optB88-vdW//rev-vdW-DF2 predicts that Si(CH3)3(OH)(a) → Si(CH3)2(OH)(a) + CH3(a) on the molybdenum (110) surface (remark: not checked against measurements) has a ΔE of reaction with adsorbates at infinite separation of -0.76 eV. optB88-vdW//rev-vdW-DF2 gives CCHCHC on the (211) surface of iridium (remark: the same calculation in rev-vdW-DF2 missed its lab check) a formation energy relative to CH4(g) and H2(g) of 3.92 eV. HSE06 + transition-state theory with a kT/h prefactor gives a Si₂Ge≡Ge• centre near the SiO2/relaxed Si0.75Ge0.25(001) interface (0.9 Å into the Si0.75Ge0.25 from interface 1, total charge +1, reaction: Ge-H + H on an anion → bare Ge + H2) (remark: one path at one site in one model; the reactants have a lower arrangement; this method missed its lab check) a log10 k_f (k_f in s⁻¹, ZPE-corrected) at 125 °C of 10.4 and a log10 k_f (k_f in s⁻¹, ZPE-corrected) at 400 °C of 11.7. ωB97X-D3(BJ) gives the reactant complex of the gas-phase ligand exchange Mo(CH2CHCH2)Cp(CO)2 + Zn(C2H5)2 → Mo(C2H5)Cp(CO)2 + Zn(CH2CHCH2)(C2H5) (singlet) a zinc–carbon distance for the bond that the reaction forms of 2.47 Å and a MBO of the Zn–C bond that forms in the reaction of 0.54. PBEsol ΔSCF on r2SCAN+rVV10 geometries predicts that a surface O atom (bonded to Si, and to Si of the adsorbate; 0.4 Å below the adsorbate-free surface's top heavy atom) beside the adsorbed product of the step O-H* + Si2H6 → O-SiH3* + SiH4 on OH-terminated amorphous SiO2 (4.1 OH nm⁻²) (coverage 0.69 per nm²) (remark: its lab check passed, but had no case like this; one small patch, and a learned potential made the glass; the surface is metastable, as it has a lower form; the product may have lower forms) has an O 1s core-level binding energy (CLBE, from the surface's pre-adsorption vacuum level, aligned to one measured peak) of 538.07 eV and an oxygen 1s core-electron binding energy shift (ΔCEBE) from the same level in the substrate of -0.09 eV. scalar-relativistic r2SCAN gives the isolated neutral Bi–Bi diatomic system (lowest electronic state found, the interaction energy over the bare nuclei's repulsion) (remark: not checked against measurements; lacks spin-orbit coupling, which matters here) a screening function at r = 1.2 Å of 0.00235, a screening function at r = 1.3 Å of 0.00167, a screening function at r = 1.4 Å of 0.00119, a screening function at r = 1.5 Å of 0.000842, a screening function at r = 1.6 Å of 0.000593 and a screening function at r = 1.8 Å of 0.000276. r2SCAN + T-matrix and Boltzmann transport gives substitutional Sc on the Sn site in rutile SnO2 [#136] (charge -1, no free-carrier scattering, 1e20 defects/cm³, averaged over directions) (remark: this method missed its lab check on dopants that give free carriers; the defect's scattering is probably a little low) a lattice thermal conductivity at 300 K with defect scattering from force-constant changes only of 43.4 W/m·K. r2SCAN-D4//ωB97X-D3(BJ) predicts that gaseous Ru(CO)2(PMe3) (name: dicarbonyl(trimethylphosphine)ruthenium) (remark: not checked against measurements) has a first vertical ionization energy of 6.47 eV, an adiabatic ionisation potential (AIP) of 6.35 eV, a vertical EA of 0.85 eV, an AEA of 1.27 eV and an anion vertical electron detachment energy (VEDE) of 1.40 eV. LC-ωPBE-D3(BJ)/SMD//B3LYP-D4 gives the aqueous cleavage of the Si-Si bond of Si(BH3⁻)(SiH3)(OH)-SiH3 (a cluster model of silicon with boron) by HF (3 further explicit waters, etchant at 1 mol/L, direct path with no adduct) (remark: this method missed its lab check) a Gibbs free energy barrier at 25 °C (largest rise from the reactants or any preceding minimum) of 117.0 kJ mol⁻¹ and a log10 of the reaction rate per bond in 1/s from the Eyring equation at 25 °C with 1 M etchant of -7.7. r2SCAN-D4//ωB97X-D3(BJ) predicts that gaseous VBr (name: vanadium monobromide) (remark: not checked against measurements) has a vertical EA of 0.89 eV. HSE06 on r2SCAN geometries predicts that an O atom (bonded to 2 In and 2 Zn; 3.73 Å from the defect) at interstitial H (charge +1; as a hydroxyl; nearest metals Zn at 2.4 Å, Zn at 2.4 Å, In at 2.5 Å, Zn at 2.8 Å and In at 2.9 Å) in amorphous In-Ga-Zn-O (In:Ga:Zn = 5:1:6) (remark: such values missed their lab check; a learned potential made the glass) has a ¹⁷O QCC (C_Q) of 3.20 MHz. rev-vdW-DF2 gives the reaction NH3* → NH2* + H* on Rh(111) precovered with 2.0 CH2CHCH2 per nm² (1.01 nm² cell) a d_TS(N-H), breaking bond of 1.66 Å, an abs(ν_imag) at the TS, rigid slab of 840 1/cm, a net atomic Bader charges summed over the adsorbate in the transition state of -0.20 e and a ZPVE correction to the forward barrier height of -0.27 eV. RPBE predicts that ε-Ti2N [#136] has an a of 4.9864 Å and a c-axis lattice parameter of 3.0537 Å. In experiments on it, a = 4.94, c = 3.03 Å (ε, tetragonal). r2SCAN-D4//ωB97X-D3(BJ) predicts that electron-impact cracking of SiH2(NSi2H6) gas to SiH(NSi2H6)⁺ + H + 2e⁻ (remark: not checked against measurements) has a thermochemical reaction threshold ΔE(0 K) of 10.46 eV. PBEsol (partly with r2SCAN force constants) + T-matrix and Boltzmann transport predicts that a substitutional C dopant in Si (neutral, 1e20 defects/cm³) (remark: the same calculation in r2SCAN missed its lab check) has a mean inverse phonon lifetime at 1 THz from defect-induced force-constant changes alone of 0.018 ns⁻¹, a mean inverse phonon lifetime at 1.5 THz from defect-induced force-constant changes alone of 0.11 ns⁻¹, a mean inverse phonon lifetime at 2 THz from defect-induced force-constant changes alone of 0.45 ns⁻¹, a mean inverse phonon lifetime at 3 THz from defect-induced force-constant changes alone of 8.5 ns⁻¹, a mean inverse phonon lifetime at 4 THz from defect-induced force-constant changes alone of 56 ns⁻¹ and a mean inverse phonon lifetime at 6 THz from defect-induced force-constant changes alone of 130 ns⁻¹. harmonic transition-state theory on optB88-vdW//rev-vdW-DF2 predicts that the reaction Al(Me-amd)* → Al* + Me-amd* on Al/Ir-terminated IrAl(110) (Me-amd: N,N'-dimethylacetamidinate) (remark: the same calculation in rev-vdW-DF2 missed its lab check on barriers; the saddle has no imaginary mode on a rigid slab; DFT didn't follow the whole path) has a log10 of the forward rate constant in s⁻¹ at 200 °C of -3.1, a log10 of the forward rate constant in s⁻¹ at 300 °C of -0.7, a log10 of the forward rate constant in s⁻¹ at 400 °C of 0.9 and a log10 of the reverse rate constant in s⁻¹ at 300 °C, per site at unit coverages of 11.0.